Calculated properties

RPBE//rev-vdW-DF2 run on CH₂CH on Hf/N-terminated HfN(100) (remark: the same calculation in rev-vdW-DF2 missed its lab check; the program warned about an electronic state) finished: reaction energy of formation from gaseous CH₄ and gaseous H₂ = 2.59 eV
B2GP-PLYP-D3(BJ)//ωB97X-D3(BJ) run on the gas-phase dissociative ionization e⁻ + CHClBr2 → CClBr2 + H⁺ + 2 e⁻ (remark: this method's mean absolute error is over its lab check's limit) finished: thermochemical threshold E_th(0 K) = 17.45 eV
transition-state theory on r²SCAN+rVV10 run on β-Si₃N₄(0001) with F and NH coverages of 6.0 and 6.0 nm⁻², respectively, ligand transfer F* + HCl → Cl* + HF, which hands Cl to a top Si atom (originally bonded to 3 N and 1 F), simulation cell with a 1.50 nm² cross-section parallel to the surface (remark: this method missed its lab check on barriers) finished: log10 of the rate per vacant site in s⁻¹ for barrier crossing from the gas phase, 1 Torr and 150 °C = -20.2, log10 of the rate per vacant site in s⁻¹ for barrier crossing from the gas phase, 1 Torr and 250 °C = -15.9, log10 of the rate per vacant site in s⁻¹ for barrier crossing from the gas phase, 1 Torr and 350 °C = -12.9, log10 of the rate constant (s⁻¹) from the adsorbed state at 150 °C = -13.6, log10 of the rate constant (s⁻¹) from the adsorbed state at 250 °C = -8.9, log10 of the rate constant (s⁻¹) from the adsorbed state at 350 °C = -5.6
r²SCAN+rVV10 run on α-cristobalite SiO2(101) with 4.9 single silanols per nm², Hf atom (bonded to 4 F, and to 2 O of the surface) of intact adsorbed HfF4, coverage 0.61 per nm² finished: min. Hf-F bond distance = 1.89 angstrom, maximum bond distance r_max(Hf–F) = 1.97 angstrom, smallest r(Hf–O) to a substrate atom = 2.36 angstrom, maximum Hf–O bond distance to the substrate = 2.37 angstrom, height above the topmost non-hydrogen atom of the adsorbate-free surface = 1.5 angstrom
r2SCAN run on monoclinic ZrO2 in P21/c, Ga migration by the interstitial mechanism, path: the lowest for long-range travel along one line, charge +1 (remark: a rival form or path lies close; it may have changed its form; not checked against measurements) finished: E_m at -2% biaxial (001) in-plane strain = 2.361 eV
r2SCAN run on InGaZnO₄ in P2/m, S replacing O (S_{O}), ordered-cation cell, O site, neighbours 1 Ga + 3 In, d_avg = 2.15 Å, M = 0 μB (q = +6), M = 1 μB (q = +5), metastable at q = +6 (remark: it has rearranged away from the named sites; the same atoms are lower as another defect; one charge is never the lowest (negative U); an unsure charge correction; from an extrapolated curve; such values missed their lab check) finished: reorganisation energy λ for q = +5, starting at the q = +6 equilibrium geometry = 1.66 eV, dimensionless Huang–Rhys coupling constant S for the defect relaxing in charge state +5 from its charge +6 geometry = 59
ωB97X-D3(BJ) run on gas-phase reaction Mo(CO)5 + cyclo[NHSiH2NHSiH2] → MoH(cyclo[NSiH2NHSiH2])(CO)5, second reactant: a molecular model of a silazane ring of two Si; surface modeled: silicon nitride (remark: a structure keeps a stray imaginary mode) finished: entropy of activation at 298 K with respect to the free reactants (singlet channel, 1 bar standard state) = -156.8 J/(mol K), vibrational zero-point component of Δ‡H on the singlet PES referenced to the separated reactants = -11.3 kJ mol⁻¹
r²SCAN+rVV10 run on otherwise chlorine-terminated Si(001)-2×1 surface, reaction GeH3Cl(g) → GeH3* + Cl* (dissociative adsorption) at the two atoms of one dimer (bare Si and bare Si), calculated in a cell of 2.36 square nanometers finished: outward dipole change Δμ per cell (TS − initial surface) = 0.48 e Å, Hirshfeld atomic charge q of the Ge reaction center at the transition state = 0.32 e, Hirshfeld atomic charge q of the Cl reaction center at the transition state = 0.01 e, change in the cell's outward dipole (with the products adsorbed, from the surface before the step) = 0.07 e Å